Computed values

Ba3SnO4 [I4/mmm] | GAM | calculated E_gap 0.00 eV
FeIrSi2 (iron iridium silicide) [P4/mmm] | WC | calculated E_gap 0.00 eV
CsGaBr3 (cesium gallium bromide) [C2/m] | vdW-DF3-opt1 | calculated E_gap 2.81 eV
CaMgAu2In2 intermetallic [P-3m1], in the SrMgAu2In2 lattice | HSE06 | calculated E_gap 0.00 eV
alpha-quartz germanium oxide [P3121], +6.75% [1-100]/[11-20] shear strain | HSE06 | calculated E_gap 5.38 eV; vs observed: unstrained GeO2 (hexagonal, quartz type, P3121): band gap = 6.6 eV
In2AlGaSe4 (indium aluminum gallium selenide) [P1] | HSE06 | calculated E_gap 1.01 eV
Mo3Ag intermetallic [Pm-3n] | PBEsol+DMFT | calculated E_gap 0.00 eV
Br3Hg3N [Pm] | SOGGA | calculated E_gap 0.34 eV
HgSe2TeZn2 [Cm], +1.5% [100]/[010] shear strain | LDA | calculated E_gap 0.00 eV
Ga3Al4P6As [R3m] | PBEsol | calculated E_gap 1.08 eV
SrMg2Bi2 intermetallic [I4/mmm], (001) biaxial strain, ε = -1% | M11-L | calculated E_gap 0.78 eV
CdSiSb2 [I-42d] | PBEsol | calculated E_gap 0.20 eV
Na2CuAs [Cmcm], -2% uniaxial strain along [001] | PBEsol | calculated E_gap 0.57 eV
rock-salt tantalum monocarbide, -1.5% uniaxial deformation along [111] | HSE06 | calculated E_gap 0.00 eV
FI2KSn [P21/m], (001) biaxial strain, ε = +1.5% | HSE06+D3(BJ) | calculated E_gap 3.11 eV
ScInSb2S6 [R3m], +3% biaxial strain in the (0001) plane | LDA | calculated E_gap 0.47 eV
Fe2Co3Pt intermetallic [P4mm] | BLYP | calculated E_gap 0.00 eV
ScAgSe2 (scandium silver selenide) [R3m], +1.5% uniaxial deformation along [0001] | LDA (VWN) | calculated E_gap 0.66 eV
SrMg2Sb2 (strontium magnesium antimonide) [P-3m1] | TASK | calculated E_gap 2.08 eV
AsBrSe [R3m], in the SbSeBr lattice | HSE06+D3(BJ) | calculated E_gap 1.42 eV
PdAl2 intermetallic [Fm-3m] | TM | calculated E_gap 0.00 eV
In3Al4P4As3 [R3m] | HSE06 | calculated E_gap 1.34 eV
Pb2Sn2Te2SSe [Cm] | GLLB-SC | calculated E_gap 0.80 eV
barium hexafluoronickelate(IV) (BaNiF6) [R-3m], +2% strain along the [1-100] axis, no transverse cell relaxation | optB88-vdW | calculated E_gap 1.54 eV